First-principles data

Crystal & Functional & Result \\
\hline
cubic C (111)/trigonal ZrSe2 (0001) interface & r²SCAN+rVV10 & shortest film–substrate distance 1.99 Å \\
hexagonal TaSi2 (0001)/monoclinic NbAs2 (001) interface & r²SCAN+rVV10 & shortest film–substrate distance 2.50 Å; contact potential 0.329 eV \\
tetragonal TiGa3 (001)/tetragonal TmOI (001) interface & r²SCAN+rVV10 & shortest film–substrate distance 2.97 Å; potential step due to the interface dipole 1.00 eV \\
I4/mmm In(001) on Fm-3m GeTe(100) & r²SCAN+rVV10 & shortest film–substrate distance 2.87 Å; potential step due to the interface dipole -0.191 eV \\
F-43m SiC(110) on R-3m B6As(10-11) & r²SCAN+rVV10 & shortest film–substrate distance 1.69 Å; potential step due to the interface dipole -0.509 eV \\
orthorhombic Cu3Ge (001)/rhombohedral Fe2O3 (0001) interface & r²SCAN+rVV10 & shortest film–substrate distance 2.08 Å; potential step due to the interface dipole 1.15 eV \\
bcc W (110)/tetragonal CuInSe2 (101) interface & r²SCAN+rVV10 & shortest film–substrate distance 2.48 Å; potential step due to the interface dipole 0.0248 eV \\
tetragonal NbAs (101)/4H SiC (10-10) interface & r²SCAN+rVV10 & shortest film–substrate distance 2.02 Å; potential step due to the interface dipole -0.150 eV \\
tetragonal NbAs (103)/monoclinic Al2O3 (100) interface & r²SCAN+rVV10 & shortest film–substrate distance 3.01 Å; potential step due to the interface dipole 0.0811 eV \\
C15 PrMg2 (111)/trigonal CaMg2Bi2 (0001) interface & r²SCAN+rVV10 & shortest film–substrate distance 2.92 Å; potential step due to the interface dipole 0.253 eV \\
antiperovskite Sr3BiN (110)/trigonal SiO2 (10-10) interface & r²SCAN+rVV10 & shortest film–substrate distance 2.29 Å \\
Im-3m Nb(110) on Fm-3m Ba2MgWO6(110) & r²SCAN+rVV10 & shortest film–substrate distance 2.23 Å; potential step due to the interface dipole 1.74 eV \\
cubic Sr3SnO (100)/orthorhombic LaAsTe (001) interface & r²SCAN+rVV10 & shortest film–substrate distance 2.50 Å; potential step due to the interface dipole -0.651 eV \\
fcc Ag (100)/orthorhombic FeP2 (101) interface & r²SCAN+rVV10 & shortest film–substrate distance 2.52 Å; potential step due to the interface dipole -0.700 eV \\
cubic C (110)/monoclinic BiSe2 (100) interface & r²SCAN+rVV10 & shortest film–substrate distance 2.02 Å \\
WC-type MoP (10-10)/cubic SrO (100) interface & r²SCAN+rVV10 & shortest film–substrate distance 3.06 Å; potential step due to the interface dipole 1.67 eV \\
fcc Ag (110)/orthorhombic InVO4 (112) interface & r²SCAN+rVV10 & shortest film–substrate distance 2.26 Å; potential step due to the interface dipole -1.57 eV \\
P63/mmc V2AlC(0001) on I41/amd YVO4(110) & r²SCAN+rVV10 & shortest film–substrate distance 1.91 Å; potential step due to the interface dipole 0.101 eV \\
B2 PrMg (110)/α-SrUO4 (11-20) interface & r²SCAN+rVV10 & shortest film–substrate distance 1.99 Å; potential step due to the interface dipole 0.631 eV \\
TaN (10-10) [P-62m]/fcc Cu (110) interface, fit 3 & r²SCAN+rVV10 & shortest film–substrate distance 1.92 Å \\
Fm-3m Ca(111) on Fm-3m Be2C(111) & r²SCAN+rVV10 & shortest film–substrate distance 2.88 Å; potential step due to the interface dipole 0.530 eV \\
Fm-3m Rh(111) on R-3m Ba3P2O8(0001), fit 2 & r²SCAN+rVV10 & shortest film–substrate distance 3.03 Å; potential step due to the interface dipole 1.69 eV \\
fcc Rh (111)/triclinic In4Sn3O12 (001) interface & r²SCAN+rVV10 & shortest film–substrate distance 2.02 Å; potential step due to the interface dipole -0.194 eV \\
Pm-3m Cu3Au(111) on P-3m1 La2O2Se(0001) & r²SCAN+rVV10 & shortest film–substrate distance 2.05 Å; potential step due to the interface dipole 1.70 eV \\